Fr4RbBr5 (Immm), (100) surface, 10.2 Å film by SCAN+rVV10 → IP 5.55 eV
ScNbRuRh (F-43m), neutral Ru vacancy, 32-atom cell by HISS → DOS within ~0.4 eV of EF 0.607 states/eV per atom
HgF2 (Fm-3m), (110) surface, 9.8 Å film by BEEF-vdW (remark: doubtful: it includes the strain energy of another functional's geometry) → E_surf 0.40 J/m²
OSc6Sn2 (Fm-3m), neutral V_{Sn}, simulation box of 36 atoms by PBEsol → DOS within ~0.4 eV of EF 1.123 states/eV per atom
θ-CuGa2 (P4/mmm) by r²SCAN → DOS within ~0.4 eV of EF 0.246 states/eV per atom
CdSe3Zn2 (I-4m2), neutral V_{Cd}, simulation box of 30 atoms by HSE06 → computed largest eigenvalue gap in the neighborhood of the Fermi level 2.014 eV, computed electronic gap between occupied and empty levels 0.000 eV
Ac2H4S2Sr (I4/mmm) by PBEsol → computed VBM–CBM gap 1.09 eV
NiRh3 (Fmmm) by LDA → net magnetization 0.00 Bohr magnetons per atom
NbO8Ti3 (Pmm2), neutral Ti_{i}, relative to the pure elements, supercell of 24 atoms by rev-vdW-DF2 (remark: doubtful: it includes the strain energy of another functional's geometry) → E_form 1.42 eV
KHgTlTe (F-43m) by GW (G0W0 from r2SCAN) → computed direct gap Eg,dir 1.813 eV
B2Nb3 (P4/mbm), Y_{Nb} (6-fold site), 1 in every 18 substituted by vdW-DF2 (remark: doubtful: it includes the strain energy of another functional's geometry) → energy of substitution 1.98 eV
Ag4Cu (P4/nmm), (001) slab, slab thickness = 19.1 Å by r2SCAN+D3(BJ) → WF 4.24 eV
CaCoNi2Ga4 (R-3m) by HSE06 → computed VBM–CBM gap 0.00 eV
CdHg3S3Se (R3m) by AM05 (remark: doubtful: it includes the strain energy of another functional's geometry) → heat of formation -0.26 eV/atom
Fe6B2Ge (Immm), Ga substituting for B (next to 1 B and 8 Fe), 1 in 8 by r²SCAN → DOS within ~0.4 eV of EF 0.603 states/eV per atom, spin polarization near the Fermi level -37.92 %, M_tot per cell 53.45 μB, highest spin moment of any atom 2.608 μB
Cd3Mg3S8Zn2 (P-4), Li_{Mg} (site 1 of 2), 1 in every 6 substituted by r²SCAN → cell parameter a 5.626 Å, c-axis lattice parameter 11.45 Å, avg. dopant–NN distance (4 neighbors) 2.424 Å, ΔV/V (per-atom volumes) -0.682 %
CdSnGePAs (P1), Te substituting for As, 1 in 7 by HSE06 → energy of substitution 0.43 eV
TiPdNiSn (F-43m), (110) surface, 6.6 Å film by WC → DOS within ~0.2 eV of EF 0.957 states/eV per atom
BCu12O26Sc13 (R-3) by vdW-DF-cx → computed largest eigenvalue gap in the neighborhood of the Fermi level 2.352 eV, computed electronic gap between occupied and empty levels 0.000 eV
Mo2TaW, thin film exposing the (010) face, ≈9-Å-thick layer with the outermost Mo substituted by Nb, indices in the ordered crystal's lattice basis by rMS-RPBEl → DOS within ~0.2 eV of EF 0.713 states/eV per atom
CaPt4Sn2Y (P-6m2), (11-20) slab, slab thickness = 11.3 Å by HSE06 (remark: doubtful: it includes the strain energy of another functional's geometry) → E_surf 1.20 J/m²
Al4As3GaP2 (Cm), Zn_{Al} (site 3 of 4), 1 in every 12 substituted by PET-MAD-S 1.6+D3(BJ) (machine-learned potential) → energy of substitution 0.95 eV
KP2Rh2 (I4/mmm) by r2SCAN+SOC → DOS within ~0.2 eV of EF 0.295 states/eV per atom
tetragonal HfO3Sr (I4/mcm), H_{O} (6-fold site), 1 in every 18 substituted by r²SCAN → cell parameter a 5.760 Å, c-axis lattice parameter 8.261 Å, avg. dopant–NN distance (2 neighbors) 2.090 Å, ΔV/V (per-atom volumes) 0.204 %